## gaseous SnHCl3, name: trichlorohydridotin
binary-encounter-Bethe (BEB) theory on G0W0 levels//ωB97X-D3(BJ) results
remark: not checked against measurements
total electron-impact ionization cross section Q_ion(15 eV): 1.77 Å²
total electron-impact ionization cross section Q_ion(20 eV): 5.40 Å²
total electron-impact ionization cross section Q_ion(30 eV): 10.1 Å²
total electron-impact ionization cross section Q_ion(50 eV): 13.5 Å²
total electron-impact ionization cross section Q_ion(70 eV): 13.9 Å²
total electron-impact ionization cross section Q_ion(100 eV): 13.2 Å²